Crystal & Space group & Case & Functional & Remark & Conduction-band effective mass [m₀] \\
\hline
Y3LuO3S3 & Pm & - & DFT-PBEsol & - & 0.84 \\
Ga$_6$As$_2$SbP$_3$ & Cm & - & PBE+D3 & - & 0.10 \\
arsenic(III) selenide & C2/m & ultrathin sheet, 1-layer & PBE+D3(BJ) & - & 0.12 \\
Cs$_2$SBr$_3$I$_3$ & R3m & - & DFT-PBEsol & doubtful & 0.29 \\
NaBiSSe & Pmn2$_1$ & - & DFT-PBE & - & 0.32 \\
Sn$_2$PtS$_3$Se$_3$ & Cm & ultrathin sheet, 1-layer & rVV10 & doubtful & 0.98 \\
AgBiCrMoO8 & I-4 & - & PBEsol+U & - & 1.63 \\
molybdic oxide-II & - & ultrathin sheet, 1-layer & DFT-PBEsol & - & 0.58 \\
GaAl4P3As2 & Imm2 & - & rSCAN & doubtful & 0.35 \\
K$_5$Sr$_2$As$_3$ & I4/mmm & - & DFT-PBEsol & doubtful: the gap is so narrow that the bands may be inverted & 0.14 \\
PtPdSe2TeS & - & sheet & DFT-PBE & - & 1.00 \\
SnPbGe$_2$Se$_4$ & Pm & - & rVV10 & - & 0.23 \\